Relaxed structures from a DFT study of interstitial H near the interface of Al2O3 on Al0.25Ga0.75N(0001)

They can include metastable forms and reference structures, such as a clean host or a free molecule. Learned potentials proposed many of the starting structures, and made any amorphous part.

A periodic cell (Al71Ga56H5N75O79, net moment 1 μB), relaxed in r2SCAN:
286
Lattice="11.4785 0 0 -0.4415 11.47 0 -0.3357 -0.4538 23.5157" pbc="T T T"
N 3.488 0.887 0.011
N 5.578 3.173 0.025
N 8.718 2.396 0.144
N 2.526 3.998 0.11
N 10.938 4.792 0.099
N 7.838 5.494 0.062
N 0.799 10.089 0.059
N 0.353 1.681 0.193
N 4.708 6.29 0.191
N 6.918 8.591 0.182
N 3.948 9.335 0.242
N 6.534 0.163 0.311
N 1.732 7.08 0.263
N 10.039 7.842 0.325
N 9.111 10.92 0.327
Al 5.172 1.456 0.721
Ga 2.178 2.179 0.718
Ga 10.47 3.004 0.742
Ga 7.346 3.718 0.681
Ga 4.321 4.461 0.748
Ga 1.21 5.252 0.781
Ga 9.565 5.998 0.804
Ga 6.533 6.761 0.776
Al 3.484 7.578 0.824
Ga 2.563 10.624 0.754
Ga 10.954 11.337 0.803
Al 8.28 0.718 0.876
Ga 0.354 8.349 0.851
Ga 8.664 9.089 0.897
Al 5.663 9.836 0.854
N 5.167 1.388 2.667
N 2.148 2.169 2.695
N 10.507 2.963 2.697
N 7.395 3.723 2.682
N 4.324 4.473 2.701
N 1.206 5.294 2.727
N 6.511 6.796 2.734
N 3.398 7.588 2.704
N 5.659 9.894 2.742
N 2.546 10.673 2.716
N 10.945 11.368 2.747
N 8.236 0.681 2.756
N 9.6 6.012 2.759
N 0.395 8.298 2.793
N 8.72 9.087 2.814
Al 6.499 0.182 3.336
Al 3.438 0.933 3.331
Ga 0.361 1.696 3.348
Ga 8.73 2.472 3.349
Ga 5.638 3.187 3.312
Ga 2.542 3.982 3.332
Ga 4.734 6.281 3.345
Ga 3.867 9.373 3.339
Ga 10.934 4.741 3.371
Ga 7.822 5.5 3.354
Al 1.692 7.029 3.37
Ga 10.067 7.803 3.377
Ga 6.946 8.576 3.401
Ga 0.805 10.11 3.392
Ga 9.159 10.889 3.388
H 2.96 5.793 4.189
N 6.518 0.177 5.238
N 3.403 0.891 5.25
N 0.307 1.719 5.309
N 8.78 2.474 5.31
N 5.642 3.212 5.274
N 2.536 3.957 5.308
N 10.924 4.702 5.335
N 7.811 5.542 5.31
N 4.809 6.318 5.326
N 1.648 7.046 5.291
N 10.028 7.838 5.331
N 3.837 9.386 5.295
N 0.821 10.128 5.341
N 9.168 10.838 5.342
N 6.987 8.563 5.354
Ga 8.281 0.679 5.922
Ga 5.173 1.427 5.898
Ga 2.092 2.175 5.947
Al 10.501 2.955 5.944
Ga 7.413 3.731 5.913
Ga 4.321 4.501 5.894
Ga 9.605 6.024 5.917
Al 6.541 6.808 5.913
Ga 3.429 7.585 5.922
Ga 0.331 8.338 5.942
Al 8.73 9.086 5.927
Ga 5.63 9.867 5.912
Al 2.549 10.629 5.922
Ga 11.383 -0.082 5.957
Ga 1.214 5.249 5.956
N 4.271 4.493 7.834
N 6.538 6.807 7.8
N 8.753 9.097 7.825
N 2.567 10.605 7.824
N -0.059 -0.052 7.917
N 8.285 0.704 7.882
N 5.16 1.444 7.851
N 2.057 2.223 7.926
N 10.498 2.902 7.857
N 7.44 3.697 7.869
N 1.251 5.223 7.929
N 9.619 6.01 7.861
N 3.433 7.623 7.872
N 0.344 8.317 7.89
N 5.584 9.874 7.861
Ga 5.63 3.233 8.439
Ga 4.761 6.298 8.413
Ga 6.963 8.618 8.441
Ga 6.502 0.191 8.5
Ga 3.397 0.919 8.511
Al 0.329 1.686 8.543
Al 8.749 2.446 8.462
Al 2.573 3.966 8.478
Ga 10.906 4.717 8.506
Ga 7.842 5.521 8.468
Ga 1.677 7.052 8.506
Ga 10.055 7.791 8.508
Al 3.856 9.378 8.473
Ga 0.808 10.096 8.537
Ga 9.194 10.883 8.499
N 8.778 2.464 10.347
N 4.769 6.278 10.332
N 5.606 3.269 10.376
N 2.655 3.978 10.389
N 7.814 5.534 10.417
N 6.939 8.696 10.376
N 3.856 9.414 10.37
N 9.215 10.882 10.446
N 6.461 0.204 10.463
N 3.369 0.888 10.482
N 0.304 1.68 10.493
N 10.877 4.694 10.478
N 1.694 7.029 10.481
N 10.061 7.757 10.455
N 0.851 10.045 10.503
Ga 7.407 3.712 10.917
Ga 1.236 5.199 10.888
Ga 5.125 1.513 11.03
Al 10.459 2.928 11.046
Al 4.385 4.561 10.984
Ga 6.505 6.862 10.958
Ga 3.496 7.596 10.973
Ga 8.748 9.106 11.001
Al 5.597 9.906 10.99
Ga 8.28 0.682 11.065
Ga 2.085 2.228 11.065
Ga 0.34 8.256 11.144
Al 2.554 10.598 11.114
Ga -0.06 -0.185 11.185
Ga 9.541 6.007 11.174
H 8.312 0.686 12.599
O 4.746 4.764 12.744
O 1.168 4.991 12.719
O 6.601 7.336 12.726
O 5.342 9.901 12.73
O 4.737 2.025 12.85
O 7.341 3.364 12.751
O 3.875 7.474 12.777
O 9.069 8.958 12.824
O 10.41 2.974 12.871
O 2.595 10.784 12.91
O 1.872 2.424 12.986
O 9.007 6.103 13.007
O 0.236 7.876 13.047
O -0.244 10.726 12.989
Al 5.694 3.389 13.624
Al 8.16 7.641 13.556
Al 8.765 2.847 13.748
Al 0.517 3.564 13.668
Al 5.325 8.284 13.696
Al 3.99 6.027 13.801
Al 0.839 6.373 13.782
Al 4.173 10.729 13.831
Al 10.576 9.19 13.947
Al 3.32 2.171 13.986
Al 1.143 11.158 14.186
O 8.69 1.278 14.622
O -0.36 5.348 14.595
O 2.407 6.17 14.654
O 5.547 0.398 14.816
O 4.144 3.55 14.838
Al 9.337 5.699 14.795
O 6.968 8.556 14.755
O 5.104 6.767 14.918
O 4.246 9.3 14.865
O 3.097 0.697 14.998
O 9.605 7.597 14.985
O 0.439 0.804 15.056
O 6.685 2.912 15.086
O 9.031 3.947 15.055
O 0.754 9.652 15.12
O 9.477 10.191 15.118
Al 10.168 0.444 15.257
Al 7.045 1.085 15.437
O 0.867 3.354 15.401
O 7.527 5.847 15.521
Al 8.004 9.542 15.845
Al 6.512 7.229 16.011
Al 7.5 4.136 16.181
Al -0.112 4.741 16.33
Al 4.511 0.757 16.354
Al 2.356 6.355 16.422
O 7.267 11.01 16.411
Al 0.556 1.928 16.55
Al 4.351 3.87 16.582
Al 4.032 9.03 16.556
O 2.516 8.103 16.734
O 10.31 1.28 16.78
O 9.749 5.69 16.816
Al 0.992 9.118 16.772
O 0.739 6.145 16.877
Al 9.652 7.473 16.905
O 6.149 1.341 17.038
O 7.989 8.166 16.98
O 3.815 2.274 17.126
O 5.931 4.427 17.226
O 5.312 7.946 17.221
O 3.268 5.12 17.29
O 10.809 8.781 17.297
O 3.952 10.662 17.294
O -0.207 3.41 17.548
O 8.487 3.702 17.666
Al 7.16 0.292 17.935
O 1.511 1.324 17.988
Al 9.609 2.384 17.95
O 1.57 9.81 18.361
Al 9.077 5.249 18.554
O 8.484 1.109 18.652
Al 3.268 2.237 18.807
O 9.725 7.119 18.86
Al 5.067 7.582 18.943
Al 5.888 4.546 19.049
Al 10.274 9.207 18.972
Al 1.519 -0.082 19.098
O 5.898 10.706 19.088
O 2.103 3.592 19.205
Al 2.921 5.222 19.239
O 8.678 10.02 19.203
Al 4.082 10.573 19.212
O -0.634 10.922 19.178
Al 0.276 3.362 19.331
O 4.646 5.919 19.305
O 3.742 8.732 19.261
O 1.684 6.564 19.355
O 3.396 0.528 19.465
O 10.556 2.06 19.479
O 4.787 3.189 19.522
O 10.639 4.841 19.495
Al 1.943 8.368 19.521
Al 9.844 0.39 19.561
O 7.525 5.128 19.568
Al -0.183 6.575 19.69
Al 7.105 9.602 19.72
O 6.497 8.008 19.802
O 0.117 8.43 19.949
O 1.578 -0.344 21.017
O 6.705 1.981 21.207
O 0.539 3.522 21.212
O 3.035 5.038 21.167
O 3.981 10.533 21.186
O 9.289 0.523 21.288
O 2.045 8.588 21.341
O 3.398 2.203 21.42
Al 5.221 2.845 21.41
O 5.787 4.672 21.412
Al 3.177 0.377 21.546
O 8.921 3.761 21.461
Al 7.583 5.044 21.507
O 10.814 6.287 21.454
O 7.228 9.674 21.492
O 8.014 6.84 21.602
O 4.818 7.557 21.589
O 10.014 9.194 21.616
Al 0.469 9.516 21.624
Al 2.231 3.553 21.745
Al 10.581 4.461 21.698
Al 8.323 2.031 21.762
Al 4.463 5.81 21.839
Al 6.62 7.989 21.752
Al 3.668 8.924 21.894
Al 9.624 7.456 22.013
Al 8.74 10.391 22.024
H 0.012 1.203 22.687
H 6.227 -0.307 22.8
H 1.355 6.653 22.758

A periodic cell (Al71Ga56H5N75O79, charge +1), relaxed in r2SCAN:
286
Lattice="11.4785 0 0 -0.4415 11.47 0 -0.3357 -0.4538 23.5157" pbc="T T T"
N 3.483 0.889 0.011
N 5.593 3.14 0.012
N 8.715 2.393 0.142
N 2.497 3.979 0.082
N 10.942 4.788 0.103
N 7.865 5.477 0.053
N 0.79 10.09 0.06
N 0.339 1.675 0.189
N 1.69 7.077 0.226
N 6.926 8.608 0.167
N 3.939 9.356 0.22
N 6.535 0.153 0.309
N 4.701 6.286 0.312
N 10.024 7.841 0.323
N 9.107 10.921 0.324
Al 5.172 1.433 0.72
Ga 2.157 2.163 0.711
Ga 10.465 3.002 0.741
Ga 7.351 3.707 0.678
Ga 4.284 4.342 0.678
Ga 6.642 6.788 0.716
Ga 2.548 10.636 0.749
Ga 1.207 5.245 0.785
Ga 9.585 5.993 0.809
Al 3.399 7.646 0.75
Ga 0.329 8.358 0.847
Al 5.657 9.835 0.847
Ga 10.945 11.337 0.803
Al 8.278 0.717 0.876
Ga 8.669 9.104 0.9
Ga 4.726 6.251 2.591
N 5.164 1.383 2.667
N 2.14 2.162 2.691
N 10.505 2.967 2.698
N 7.387 3.723 2.681
N 4.289 4.423 2.66
N 1.234 5.3 2.742
N 6.538 6.797 2.697
N 3.357 7.577 2.659
N 5.649 9.881 2.738
N 2.544 10.661 2.715
N 10.938 11.365 2.747
N 8.23 0.679 2.756
N 9.6 6.009 2.765
N 0.384 8.3 2.788
N 8.709 9.084 2.817
Al 6.496 0.176 3.339
Al 3.433 0.927 3.332
Ga 5.64 3.176 3.317
Ga 2.523 3.965 3.339
Ga 3.863 9.365 3.343
Ga 0.352 1.692 3.352
Ga 8.728 2.469 3.353
Ga 10.941 4.74 3.377
Ga 7.825 5.488 3.366
Al 1.667 7.036 3.37
Ga 10.058 7.803 3.385
Ga 6.938 8.58 3.413
Ga 0.798 10.111 3.395
Ga 9.154 10.889 3.394
H 4.833 6.414 4.524
N 6.516 0.172 5.239
N 3.401 0.896 5.249
N 0.307 1.721 5.31
N 8.777 2.477 5.312
N 5.639 3.215 5.272
N 2.543 3.977 5.288
N 10.929 4.704 5.337
N 7.806 5.547 5.317
N 1.667 7.035 5.269
N 10.03 7.836 5.334
N 3.833 9.38 5.293
N 0.822 10.124 5.341
N 9.168 10.839 5.345
N 6.986 8.557 5.36
N 4.8 6.328 5.53
Ga 8.281 0.679 5.93
Ga 5.172 1.422 5.905
Ga 2.09 2.186 5.948
Ga 7.413 3.731 5.927
Ga 4.305 4.459 5.927
Ga 9.613 6.022 5.928
Ga 0.338 8.328 5.942
Al 8.737 9.091 5.938
Ga 5.628 9.866 5.927
Al 2.545 10.636 5.927
Ga 11.385 -0.082 5.965
Al 10.501 2.956 5.951
Ga 1.22 5.253 5.958
Al 6.59 6.822 5.986
Ga 3.379 7.622 5.979
N 6.55 6.812 7.847
N 8.754 9.099 7.831
N 2.568 10.607 7.826
N -0.057 -0.051 7.92
N 8.285 0.705 7.886
N 5.161 1.446 7.853
N 2.058 2.23 7.923
N 10.498 2.904 7.86
N 7.439 3.7 7.876
N 4.27 4.492 7.852
N 1.255 5.226 7.929
N 9.621 6.01 7.868
N 3.425 7.63 7.907
N 0.347 8.314 7.888
N 5.583 9.873 7.87
Ga 4.761 6.301 8.441
Ga 6.502 0.194 8.511
Ga 3.395 0.923 8.517
Al 0.33 1.688 8.548
Al 8.75 2.446 8.471
Ga 5.632 3.231 8.458
Al 2.57 3.968 8.496
Ga 10.91 4.717 8.515
Ga 7.853 5.516 8.497
Ga 1.669 7.052 8.533
Ga 10.057 7.794 8.518
Ga 6.969 8.63 8.47
Al 3.855 9.387 8.496
Ga 0.808 10.096 8.544
Ga 9.197 10.886 8.509
N 8.779 2.465 10.354
N 5.606 3.271 10.388
N 2.653 3.98 10.401
N 7.817 5.532 10.436
N 4.768 6.28 10.351
N 6.94 8.701 10.395
N 3.856 9.419 10.385
N 6.461 0.207 10.47
N 3.368 0.892 10.485
N 0.304 1.682 10.496
N 10.879 4.696 10.485
N 1.691 7.03 10.498
N 10.062 7.76 10.462
N 0.851 10.046 10.507
N 9.216 10.884 10.452
Ga 7.409 3.711 10.932
Ga 1.235 5.199 10.906
Ga 5.124 1.514 11.04
Al 4.384 4.562 11
Ga 6.506 6.863 10.974
Ga 3.493 7.6 10.99
Ga 8.75 9.11 11.015
Al 5.598 9.911 11.005
Ga 8.281 0.683 11.074
Ga 2.083 2.228 11.075
Al 10.46 2.929 11.054
Al 2.551 10.603 11.123
Ga -0.06 -0.182 11.194
Ga 9.545 6.01 11.188
Ga 0.338 8.26 11.159
H 8.312 0.683 12.608
O 1.168 4.993 12.733
O 6.6 7.336 12.739
O 5.343 9.904 12.742
O 7.341 3.362 12.761
O 4.747 4.767 12.756
O 3.871 7.476 12.791
O 9.069 8.961 12.835
O 4.733 2.026 12.855
O 10.41 2.977 12.878
O 2.592 10.792 12.917
O 1.868 2.423 12.993
O 9.009 6.108 13.015
O -0.245 10.73 12.997
O 0.234 7.879 13.057
Al 5.692 3.39 13.631
Al 8.159 7.645 13.568
Al 0.517 3.564 13.678
Al 5.322 8.287 13.705
Al 8.767 2.849 13.756
Al 3.987 6.028 13.815
Al 0.839 6.378 13.794
Al 4.171 10.732 13.836
Al 3.316 2.17 13.991
Al 10.575 9.195 13.958
Al 1.142 11.162 14.195
O 8.689 1.281 14.631
O -0.361 5.358 14.609
O 2.404 6.172 14.67
O 5.542 0.4 14.821
O 4.136 3.55 14.841
Al 9.337 5.702 14.8
O 6.963 8.561 14.764
O 5.1 6.77 14.931
O 4.237 9.301 14.867
O 3.092 0.699 15.008
O 9.6 7.601 14.995
O 0.438 0.805 15.069
O 6.682 2.913 15.091
O 9.031 3.95 15.062
O 0.753 9.654 15.129
O 9.476 10.193 15.13
Al 10.166 0.447 15.267
Al 7.041 1.088 15.44
O 0.863 3.359 15.411
O 7.527 5.853 15.524
Al 7.999 9.548 15.852
Al 6.51 7.233 16.016
Al 7.498 4.14 16.177
Al -0.115 4.746 16.339
Al 4.506 0.758 16.355
Al 2.349 6.354 16.437
O 7.262 11.016 16.417
Al 0.551 1.934 16.558
Al 4.338 3.871 16.579
Al 4.026 9.032 16.554
O 10.309 1.284 16.791
O 9.744 5.693 16.827
O 2.514 8.102 16.755
Al 0.99 9.12 16.779
O 0.735 6.145 16.903
Al 9.645 7.476 16.908
O 6.139 1.347 17.043
O 7.984 8.172 16.991
O 3.807 2.277 17.131
O 5.921 4.435 17.211
O 5.307 7.954 17.227
O 3.257 5.113 17.307
O 10.809 8.777 17.304
O 3.944 10.662 17.3
O -0.209 3.416 17.558
O 8.476 3.707 17.673
Al 7.151 0.298 17.936
O 1.509 1.345 18.013
Al 9.597 2.387 17.955
O 1.57 9.814 18.371
Al 9.07 5.252 18.556
O 8.475 1.111 18.658
Al 3.248 2.234 18.802
O 9.715 7.12 18.874
Al 5.057 7.58 18.939
Al 5.881 4.55 19.018
Al 10.269 9.207 18.974
Al 1.513 -0.079 19.106
O 5.892 10.708 19.087
O 8.675 10.021 19.209
Al 4.077 10.576 19.207
O -0.638 10.923 19.181
Al 0.264 3.36 19.336
O 2.105 3.597 19.256
Al 2.926 5.23 19.25
O 4.647 5.918 19.309
O 3.741 8.73 19.296
O 1.684 6.562 19.375
O 3.393 0.532 19.473
O 10.544 2.062 19.484
O 4.786 3.202 19.525
O 10.628 4.842 19.508
Al 1.937 8.368 19.525
Al 9.839 0.39 19.558
O 7.505 5.124 19.575
Al -0.188 6.575 19.69
Al 7.099 9.606 19.713
O 6.475 8.014 19.815
O 0.112 8.431 19.954
O 1.574 -0.34 21.023
O 6.711 1.989 21.195
O 0.519 3.512 21.216
O 3.036 5.052 21.209
O 3.988 10.545 21.186
O 9.29 0.523 21.29
O 2.038 8.592 21.348
O 3.406 2.204 21.425
Al 5.223 2.842 21.38
Al 3.177 0.38 21.538
O 8.918 3.761 21.461
O 5.776 4.675 21.473
Al 7.578 5.037 21.491
O 10.811 6.289 21.46
O 7.221 9.679 21.488
O 8.004 6.835 21.603
O 4.811 7.536 21.635
O 10.008 9.192 21.621
Al 0.46 9.519 21.62
Al 2.218 3.545 21.704
Al 10.573 4.463 21.691
Al 6.618 7.994 21.731
Al 8.327 2.03 21.752
Al 4.46 5.801 21.897
Al 3.668 8.932 21.864
Al 9.615 7.455 22.007
Al 8.735 10.392 22.018
H -0.004 1.198 22.682
H 1.27 6.635 22.724
H 6.228 -0.316 22.798

A periodic cell (Al71Ga56H5N75O79, charge +1), relaxed in r2SCAN:
286
Lattice="11.4785 0 0 -0.4415 11.47 0 -0.3357 -0.4538 23.5157" pbc="T T T"
N 3.497 0.885 0.007
N 5.58 3.177 0.035
N 0.799 10.128 0.034
N 8.715 2.397 0.141
N 2.548 3.977 0.083
N 10.921 4.786 0.067
N 7.847 5.491 0.058
N 0.356 1.699 0.189
N 4.736 6.277 0.157
N 6.914 8.594 0.178
N 3.965 9.357 0.216
N 6.54 0.173 0.307
N 10.006 7.847 0.295
N 9.112 10.925 0.325
N 1.736 7.09 0.476
Al 5.178 1.461 0.722
Ga 2.19 2.162 0.714
Ga 10.453 3 0.738
Ga 7.347 3.718 0.681
Ga 4.331 4.463 0.748
Ga 1.181 5.108 0.742
Ga 2.572 10.63 0.746
Ga 9.566 5.998 0.796
Ga 6.555 6.758 0.769
Al 3.612 7.611 0.779
Ga 0.24 8.471 0.803
Al 5.675 9.855 0.847
Ga 10.944 11.371 0.802
Al 8.281 0.723 0.876
Ga 8.645 9.103 0.895
Al 1.689 7.053 2.53
N 5.167 1.394 2.668
N 2.151 2.172 2.693
N 10.512 2.975 2.696
N 7.395 3.727 2.683
N 4.308 4.495 2.713
N 1.228 5.271 2.707
N 6.521 6.797 2.727
N 3.452 7.575 2.666
N 5.658 9.896 2.737
N 2.549 10.664 2.711
N 10.949 11.372 2.746
N 8.239 0.684 2.755
N 9.616 6.016 2.754
N 0.369 8.33 2.75
N 8.725 9.089 2.811
Al 6.5 0.187 3.339
Al 3.441 0.932 3.333
Ga 5.635 3.194 3.316
Ga 2.553 3.974 3.348
Ga 3.87 9.372 3.347
Ga 0.362 1.703 3.353
Ga 8.729 2.475 3.353
Ga 10.94 4.748 3.386
Ga 7.83 5.501 3.355
Ga 4.755 6.276 3.351
Ga 10.06 7.802 3.389
Ga 6.947 8.58 3.401
Ga 0.811 10.122 3.403
Ga 9.16 10.893 3.393
H 1.56 6.951 4.534
N 6.516 0.178 5.238
N 3.4 0.889 5.25
N 0.309 1.723 5.311
N 8.777 2.474 5.311
N 5.636 3.216 5.275
N 2.534 3.976 5.298
N 10.926 4.702 5.342
N 7.812 5.544 5.308
N 4.788 6.315 5.305
N 10.031 7.838 5.335
N 3.833 9.379 5.294
N 0.819 10.122 5.345
N 9.168 10.837 5.344
N 6.982 8.56 5.352
N 1.643 7.022 5.537
Ga 8.279 0.679 5.929
Ga 5.172 1.429 5.904
Ga 7.41 3.732 5.92
Ga 4.314 4.504 5.9
Ga 9.602 6.023 5.934
Al 6.531 6.804 5.912
Al 8.723 9.087 5.935
Ga 5.632 9.871 5.919
Al 2.547 10.628 5.934
Ga 11.381 -0.076 5.967
Ga 2.097 2.18 5.951
Al 10.494 2.951 5.953
Ga 1.2 5.18 6.035
Ga 3.472 7.592 5.96
Ga 0.295 8.37 6.007
N 4.265 4.494 7.837
N 6.531 6.804 7.797
N 8.75 9.095 7.829
N 2.564 10.602 7.831
N -0.06 -0.051 7.923
N 8.283 0.703 7.885
N 5.158 1.444 7.853
N 2.058 2.224 7.927
N 10.495 2.903 7.863
N 7.438 3.697 7.871
N 9.618 6.011 7.872
N 3.436 7.622 7.896
N 0.336 8.323 7.931
N 5.58 9.873 7.864
N 1.245 5.207 7.979
Ga 5.628 3.233 8.447
Ga 4.762 6.293 8.434
Ga 6.959 8.616 8.449
Ga 6.5 0.191 8.508
Ga 3.397 0.918 8.52
Al 8.746 2.444 8.471
Al 2.578 3.957 8.509
Ga 10.892 4.711 8.538
Ga 7.836 5.52 8.477
Ga 1.676 7.052 8.534
Ga 10.044 7.791 8.536
Al 3.856 9.38 8.491
Ga 9.192 10.882 8.509
Al 0.329 1.688 8.553
Ga 0.806 10.104 8.565
N 4.769 6.276 10.347
N 8.778 2.462 10.354
N 5.606 3.269 10.381
N 2.658 3.974 10.411
N 7.812 5.534 10.423
N 6.937 8.694 10.381
N 3.855 9.414 10.383
N 6.46 0.203 10.467
N 3.369 0.888 10.488
N 0.303 1.681 10.501
N 10.872 4.693 10.5
N 1.693 7.027 10.5
N 10.057 7.756 10.474
N 0.851 10.048 10.521
N 9.214 10.881 10.454
Ga 7.408 3.712 10.926
Ga 1.236 5.195 10.905
Ga 5.125 1.513 11.038
Al 4.388 4.559 11.001
Ga 6.505 6.861 10.971
Ga 3.496 7.596 10.99
Ga 8.743 9.108 11.017
Al 5.597 9.905 10.999
Ga 8.278 0.681 11.074
Ga 2.085 2.223 11.08
Al 10.457 2.925 11.06
Al 2.554 10.6 11.128
Ga -0.064 -0.182 11.2
Ga 9.537 6.006 11.191
Ga 0.338 8.257 11.161
H 8.306 0.681 12.608
O 1.167 4.989 12.734
O 6.603 7.339 12.735
O 5.346 9.899 12.738
O 7.345 3.366 12.759
O 4.754 4.767 12.755
O 3.875 7.471 12.791
O 9.068 8.963 12.837
O 4.738 2.029 12.855
O 10.411 2.972 12.884
O 2.597 10.789 12.921
O 1.872 2.419 12.999
O 9.004 6.105 13.018
O -0.245 10.731 13.002
O 0.235 7.878 13.059
Al 5.698 3.392 13.631
Al 8.16 7.645 13.569
Al 0.519 3.559 13.678
Al 5.325 8.283 13.704
Al 8.767 2.85 13.76
Al 3.991 6.024 13.815
Al 0.841 6.375 13.793
Al 4.177 10.728 13.835
Al 3.323 2.172 13.994
Al 10.577 9.196 13.958
Al 1.146 11.164 14.196
O 8.691 1.279 14.629
O -0.36 5.361 14.612
O 2.407 6.17 14.668
O 5.547 0.399 14.819
O 4.143 3.556 14.843
Al 9.337 5.701 14.8
O 6.967 8.557 14.767
O 5.105 6.766 14.93
O 4.244 9.299 14.868
O 3.096 0.701 15.009
O 9.601 7.598 14.996
O 0.44 0.807 15.068
O 6.687 2.915 15.093
O 9.036 3.949 15.067
O 0.757 9.655 15.128
O 9.48 10.191 15.133
Al 10.168 0.446 15.266
Al 7.046 1.087 15.44
O 0.863 3.359 15.413
O 7.532 5.85 15.531
Al 8.003 9.545 15.854
Al 6.513 7.229 16.019
Al 7.503 4.138 16.187
Al -0.113 4.744 16.338
Al 4.511 0.758 16.353
Al 2.355 6.352 16.434
O 7.267 11.014 16.417
Al 0.553 1.933 16.555
Al 4.353 3.873 16.584
Al 4.033 9.028 16.556
O 2.518 8.101 16.749
O 10.311 1.284 16.79
O 9.751 5.694 16.837
Al 0.996 9.12 16.776
O 0.744 6.135 16.907
Al 9.649 7.476 16.907
O 6.146 1.345 17.042
O 7.99 8.172 16.995
O 3.814 2.277 17.124
O 5.931 4.434 17.229
O 5.31 7.945 17.229
O 3.274 5.122 17.308
O 10.815 8.773 17.303
O 3.954 10.66 17.296
O -0.211 3.418 17.562
O 8.485 3.704 17.677
Al 7.158 0.298 17.937
O 1.509 1.342 18.003
Al 9.604 2.385 17.957
O 1.577 9.815 18.364
Al 9.078 5.25 18.56
O 8.481 1.111 18.662
Al 3.27 2.235 18.801
O 9.733 7.118 18.885
Al 5.069 7.582 18.947
Al 5.893 4.543 19.046
Al 10.277 9.209 18.97
Al 1.523 -0.076 19.095
O 5.901 10.706 19.087
O 2.11 3.59 19.231
Al 2.922 5.226 19.236
O 8.684 10.022 19.211
Al 4.086 10.578 19.202
O -0.629 10.923 19.18
Al 0.282 3.345 19.331
O 4.65 5.92 19.334
O 3.747 8.733 19.283
O 1.69 6.568 19.364
O 3.4 0.531 19.461
O 10.553 2.058 19.486
O 4.792 3.187 19.52
O 10.636 4.833 19.538
Al 1.949 8.371 19.52
Al 9.846 0.388 19.56
O 7.525 5.133 19.569
Al -0.169 6.579 19.693
Al 7.108 9.604 19.714
O 6.501 8.009 19.803
O 0.125 8.441 19.953
O 1.586 -0.335 21.012
O 6.701 1.954 21.215
O 0.541 3.501 21.219
O 3.03 5.044 21.171
O 3.992 10.545 21.179
O 9.296 0.523 21.291
O 3.416 2.196 21.42
Al 5.227 2.834 21.396
O 5.798 4.653 21.407
O 2.044 8.586 21.352
Al 3.188 0.378 21.533
O 8.911 3.754 21.453
Al 7.584 5.038 21.496
O 10.843 6.299 21.471
O 7.229 9.674 21.491
Al 10.575 4.459 21.641
O 8.009 6.832 21.595
O 4.824 7.558 21.589
O 10.015 9.196 21.614
Al 0.467 9.529 21.594
Al 2.242 3.54 21.706
Al 6.622 7.991 21.742
Al 8.322 2.024 21.753
Al 4.48 5.803 21.794
Al 3.679 8.934 21.861
Al 9.616 7.457 21.977
Al 8.74 10.393 22.018
H 0.013 1.22 22.683
H 6.231 -0.292 22.796
H 1.325 6.649 22.97
